Simulation summary

1. BaSrHg2O4 (C2/m): r2SCAN+rVV10 density 6.64 g/cm³, energy above competing phases 6 meV/atom, cohesive energy 3.96 eV/atom
2. Cu2ZrF10 (P-6m2): r²SCAN density 3.87 g/cm³, energy above competing phases 75 meV/atom, cohesive energy 4.22 eV/atom
3. BaBr2F8 (I422): GGA-PBEsol density 3.55 g/cm³
4. YS2 (P21/c): r²SCAN density 4.19 g/cm³, energy above competing phases 17 meV/atom, cohesive energy 5.33 eV/atom [measured: YS2 (phase not stated): density 4.35 g/cm³ (x-ray)]
5. LaNCl (C2/m): r2SCAN+rVV10 density 4.80 g/cm³, cohesive energy 5.49 eV/atom
6. Cr2F5 (C2/c): r2SCAN+U density 3.70 g/cm³, energy above competing phases 10 meV/atom
7. CaMoF6 (P21/c): r2SCAN+U density 2.96 g/cm³, energy above competing phases -34 meV/atom
8. Li2TlAlO4 (I-42m): r²SCAN density 5.59 g/cm³, cohesive energy 4.61 eV/atom
9. NpAl2 (Fd-3m): r²SCAN density 7.97 g/cm³, energy above competing phases -95 meV/atom, cohesive energy 4.29 eV/atom, states at Fermi level 0.56 per eV per atom [measured: density 8.189 g/cm³ (X-ray density)]
10. NdCuSe2 (P21/c): GGA-PBE density 6.67 g/cm³, energy above competing phases -9 meV/atom
11. TlInI2 (Amm2): optB86b-vdW density 6.32 g/cm³, energy above competing phases 1 meV/atom
12. Na2IrF6 (P-31m): r²SCAN density 4.92 g/cm³, energy above competing phases 19 meV/atom, cohesive energy 3.95 eV/atom
13. Ni7Pt5Ge6 (Amm2), NM calculation: r²SCAN density 12.65 g/cm³, cohesive energy 5.00 eV/atom, states at Fermi level 0.26 per eV per atom
14. Li3(CN2)(N3) (P-1): r²SCAN density 1.74 g/cm³, energy above competing phases 58 meV/atom, cohesive energy 4.49 eV/atom
15. MnZnAl (I4mm): r²SCAN density 5.74 g/cm³, cohesive energy 2.91 eV/atom, states at Fermi level 0.352 per eV per atom
16. Pb2CrVO6 (P21/m): r2SCAN+U density 7.31 g/cm³, energy above competing phases 36 meV/atom